Computed values

amorphous Al25Hf12.5O62.5 (at.%), electrons trapped by the film itself / HSE06 (remark: this method missed its lab check; a learned potential made the glass; only 2 of 6 sites gave a value) / site-to-site standard deviation of the vertical transition level (-1 → -2) relative to the valence band maximum: 0.03 eV
amorphous Ga40O60 (at.%), Ga-site Te / HSE06 (remark: this method missed its lab check; a learned potential made the glass; often inside a band) / site-to-site standard deviation of the vertical transition level (+1 → +2) relative to the valence band maximum: 0.17 eV